Simulation summary

compound, symmetry, case, method, remark, "equilibrium activation energy of diffusion by Ni vacancies, from its most stable site (Ni-rich) [eV]", "equilibrium activation energy of diffusion by Ni vacancies, from its most stable site (Al-rich) [eV]"
NiAl, #221, "Fe impurity, rich conditions defined by equilibrium with the elemental solids or by vacancy formation energies falling to zero, other intermetallic or compound phases disregarded", optB86b-vdW on r²SCAN geometries, the same calculation in r2SCAN missed its lab check; this route is in doubt, 4.34, 2.80